Simulation summary

## clean (0001) surface of ruthenium, surface Ru atom (bonded to 9 Ru, and to N of the adsorbate; 0.1 Å above the adsorbate-free surface's top heavy atom; one of 2 alike) beside reacted SiH(NMe2)3 (split into C6H18N3Si (on Ru) and H (on Ru)), surface concentration Γ = 0.99 nm⁻²
PBEsol ΔSCF on r²SCAN+rVV10 geometries results
remark: its lab check passed, but had no case like this; other products may be lower
core-level Ru 3d5/2 binding energy (from the Fermi level, calibrated to one measured line): 279.87 eV
core-level Ru 3d5/2 binding-energy shift (relative to the substrate's own line): -0.12 eV

## bare (110) face of RuAl, surface Ru atom (bonded to 6 Al and 4 Ru, and to O of the adsorbate; 0.1 Å above the adsorbate-free surface's top heavy atom; one of 4 alike) beside intact adsorbed RuO4, surface concentration Γ = 1.00 nm⁻²
PBEsol ΔSCF on r²SCAN+rVV10 geometries results
remark: its lab check passed, but had no case like this; partly dissociated, with a bond stretched by over 18%; its calibration, in a metal, may not carry over; at best metastable, as a reacted form is lower
core-level Ru 3d5/2 binding energy (from the Fermi level, calibrated to one measured line): 278.94 eV